HSEsol predicts that the (100) surface of NbVO5 (P4/nmm) (16.9 Å film) has an ionization potential of 8.5 eV.
DFT-PBEsol gives the (11-20) surface of LiCaGaF6 (P312) (10.2 Å film) an ionization potential of 8.5 eV.
DFT-HSE06 predicts that Zr2TiO6(100) (P42/mnm, No. 136) (4.8 Å thin film) has an ionization potential of 8.8 eV.
DFT-HSE06 gives chalcopyrite-ordered InGaAs2(110) (6.2 Å thin film) an ionization potential of 5.4 eV.
DFT-PBEsol gives Sc2S2Te(010) (Immm, No. 71) (7.6 Å thin film) an ionization potential of 5.3 eV.
DFT-HSE06 predicts that the Cd_In defect (site 3 of 6) in a sheet of In6Ga2TeSe7 (on 1 of 12 sublattice sites) (remark: doubtful) has an ionization potential of 6.2 eV.
DFT-r2SCAN gives SrCa4S5(010) (C2/m, No. 12) (8.1 Å thin film) an ionization potential of 4.6 eV.
DFT-r2SCAN predicts that ZnO(001) (Pnma, No. 62) (13.0 Å thin film) has an ionization potential of 5.4 eV. Experimentally, ZnO (P63mc) has an ionisation energy of 7.82 eV (photothreshold).
DFT-PBEsol gives Cs5AuAs2(11-20) (R-3m, No. 166) (12.3 Å thin film) an ionization potential of 1.9 eV.
DFT-HSE06 gives InAl3As2Sb2(11-20) (R3m, No. 160) (4.3 Å thin film) an ionization potential of 5.7 eV.
r²SCAN+D4 predicts that the (0001) surface of hexagonal LaBr3 (P63/m) (20.0 Å film) has an ionization potential of 6.8 eV.
DFT-PBEsol predicts that Ga3AlSeTe5(010) (Cm, No. 8) (6.2 Å thin film) has an ionization potential of 5.1 eV.